First-principles data

| Crystal | Space group | System | Method | Remark | Poisson's ratio (Hill average) | Longitudinal speed of sound in a polycrystal [km/s] | Transverse speed of sound in a polycrystal [km/s] | Elastic Debye temperature [K] |
|---|---|---|---|---|---|---|---|---|
| MgMo5S8 | F-43m | on the lattice of MgMo5Se8 | r2SCAN meta-GGA | - | 0.233 | 4.981 | 2.938 | 348.1 |
| LiTiRhGe | F-43m | - | r2SCAN meta-GGA | - | 0.291 | 6.049 | 3.287 | 456.5 |
| Cr7Ge | Pm-3 | - | GGA-PBEsol | - | 0.305 | 7.276 | 3.857 | 568.6 |
| Ni2GaS4 | Fd-3m | - | GGA-PBEsol | - | 0.360 | 5.685 | 2.659 | 353.2 |
| HfNi4Au | F-43m | - | HSE06 hybrid DFT | - | 0.297 | 5.006 | 2.690 | 381.8 |
| MgZr3As | Pm-3m | - | GGA-PBEsol | - | 0.307 | 5.429 | 2.867 | 326.9 |
| cubic KOsO3 | - | - | HSE06 hybrid DFT | - | 0.297 | 6.811 | 3.659 | 538.1 |
| TiZnCd2 | P4/mmm | keeping the TiZnIn2 lattice | HSE06 hybrid DFT | doubtful | 0.279 | 4.115 | 2.279 | 285.1 |